DFT results

Within r2SCAN, a nearest-neighbor S_{Si}–Clᵢ pair in Si (net spin 0 μB at charge +1 and 1 μB at charge 0) (remark: it has rearranged away from the named sites; such energies were too low in their lab check) is found to have a vertical excitation energy from the defect level to the CBM, initial charge state 0 of 0.52 eV and an Eem for hole capture at q = 0 (vertical, if radiative) of 0.25 eV.